First-principles data

Formula & Space group & System & Theory & Shortest Y–P separation, defect charge 0 [Å] & Displacement of Y from the lattice site in charge state 0 [Å] \\
\hline
cubic indium phosphide & F$\bar{4}$3m, cubic & Y$_\text{In}$ defect & DFT-HSE06 & 2.64 & 0.13 \\